DFT results

cubic Sn2Rb2O3 in #199 | G0W0 from r2SCAN, before the exciton | calculated fundamental gap from G0W0 without electron–hole interaction: 2.81 eV
Pa3Ir3Sb4 in I-43d | HSE06 | calculated Eg: 0.97 eV
tetragonal BeYBN in #129 | PBE | net magnetic moment μ: 0.00 μ_B/atom
orthorhombic TiCdO3 in #33 | r2SCAN | mass density: 6.27 g/cm³ | decomposition energy ΔEd (compound minus competing phases): 26 meV per atom | atomisation energy per atom: 5.38 eV atom⁻¹ [experiment: TiCdO3 (orthorhombic, Pnma): density = 6.5 g/cm³ (298 K)]
orthorhombic BiCuK2 in #63 | r2SCAN | net magnetic moment μ: 0.00 μ_B/atom
rhombohedral CrMoB4 in #166 | r2SCAN | atomic volume: 8.4 A^3/atom
orthorhombic IrCa3N3 in #63 | PBE | atomic volume: 15.8 A^3/atom
MnTcO3 in R-3 | r2SCAN+U+rVV10 | net magnetic moment μ: 0.40 μ_B/atom
CsAuO2 in C2/c | r2SCANh | heat of formation: -0.85 eV atom⁻¹
LiNiIrO4 in Imma | r2SCAN+U | mass density: 7.06 g/cm³
tetragonal ZnFe3 in #123 | r2SCAN | atomic volume: 12.1 A^3/atom
LaBiCo2O6 in P4mm | r2SCAN | net magnetic moment μ: 0.00 μ_B/atom
cubic Mn3LiC in #221 | r2SCAN | maximum local magnetic moment: 3.23 μ_B | spontaneous magnetization: 0.00 T | absolute spin polarisation at the Fermi level: 0.0 % | energy change from FM to the most stable non-FM ordering: -95 meV per magnetic atom
rhombohedral Ta2Hf3 in #166 | r2SCAN | atomic volume: 20.3 A^3/atom
cubic Nb2TaTi in #225 | PBE | net magnetic moment μ: 0.00 μ_B/atom
hexagonal PbLuLi in #189 | r2SCAN | bulk elastic modulus: 54 GPa